At the ωB97M-V//ωB97X-D3(BJ) level, the gas-phase reaction Te(SiH3)2⁻ → Te(SiH3) + SiH3⁻ (remark: not checked against measurements) shows a dissociation energy (T = 0 K) of 1.48 eV.
At the ωB97M-V//ωB97X-D3(BJ) level, the reaction MoClBr⁺(g) → MoCl(g) + Br⁺(g) (remark: not checked against measurements) shows a dissociation energy (T = 0 K) of 6.35 eV.
According to ωB97M-V//ωB97X-D3(BJ), the gas-phase reaction In(O2CH)⁻ → In + O2CH⁻ (remark: not checked against measurements) has a dissociation energy (T = 0 K) of 1.30 eV.
At the ωB97M-V//ωB97X-D3(BJ) level, the gas-phase dissociation MoH2F2⁺ (rearranged) → MoH2F⁺ (rearranged) + F (remark: not checked against measurements) shows a dissociation energy (T = 0 K) of 4.62 eV.
At the ωB97M-V//ωB97X-D3(BJ) level, the gas-phase dissociation Co(iPr-amd)⁻ → Co + iPr-amd⁻ (iPr-amd: N,N'-diisopropylacetamidinato) (remark: not checked against measurements; a ground state's spin is unsure) shows a dissociation energy (T = 0 K) of 1.78 eV.
At the ωB97M-V//ωB97X-D3(BJ) level, gas-phase fragmentation of the ZrOBr2⁻ anion to Br⁻ and neutral ZrOBr (remark: not checked against measurements) shows a dissociation energy (T = 0 K) of 3.29 eV.
According to ωB97M-V//ωB97X-D3(BJ), the gas-phase dissociation Ga(EtCp)Me⁺ → GaMe + EtCp⁺ (remark: not checked against measurements; a ground state's spin is unsure) has a dissociation energy (T = 0 K) of 3.88 eV.
According to ωB97M-V//ωB97X-D3(BJ), the dissociation of ZrCl2(OH)2⁻ into ZrCl(OH)2⁻ and Cl in the gas phase (remark: not checked against measurements) has a dissociation energy (T = 0 K) of 4.97 eV.
At the ωB97M-V//ωB97X-D3(BJ) level, the gas-phase dissociation NHEt⁻ → CH2=NH + CH3⁻ (parent molecule: ethylaminyl radical) (remark: not checked against measurements) shows a dissociation energy (T = 0 K) of 1.38 eV.
At the ωB97M-V//ωB97X-D3(BJ) level, gas-phase fragmentation of the TaOBr⁻ anion to Br⁻ and neutral TaO (remark: not checked against measurements) shows a dissociation energy (T = 0 K) of 2.26 eV.
According to ωB97M-V//ωB97X-D3(BJ), the unimolecular decomposition of the free BiOCl cation to O + BiCl⁺ (remark: not checked against measurements) has a dissociation energy (T = 0 K) of 1.93 eV.
According to ωB97M-V//ωB97X-D3(BJ), the gas-phase dissociation OsH4⁻ → OsH3⁻ + H (remark: not checked against measurements; a ground state's spin is unsure) has a dissociation energy (T = 0 K) of 2.90 eV.